Simulation summary

crystal  space group  theory  V/N [A^3/atom]
RbAgHfF<sub>6</sub>  Cc  r2SCAN  14
Li<sub>7</sub>Zn<sub>2</sub>F<sub>11</sub>  P1  r2SCAN  9
Ca5P8  C2/m  r2SCAN  22
Mn<sub>2</sub>WO<sub>6</sub>  P6<sub>3</sub>22  r²SCAN+rVV10  11